{"formula": "amorphous-phase InGaZnO₄", "case": "In atom (bonded to 5 O; to 6 O without the defect; 3.44 Å from the defect) at interstitial H (charge -1; as H on metal; nearest metals In at 1.8 Å, In at 1.8 Å, Ga at 2.7 Å, Ga at 3.1 Å and In at 3.2 Å)", "xc": "r2SCAN", "remark": "not checked against measurements; a learned potential made the glass; usually not the lowest form at this charge; without the cell's charged background, about 0.2 eV higher per unit of positive charge; with the core hole its sign may differ", "ΔE_B(In 1s, initial state) with respect to the pristine-film In average [eV]": -0.28, "In 1s BE shift (initial state only, same atom, defective minus pristine) [eV]": 0.08}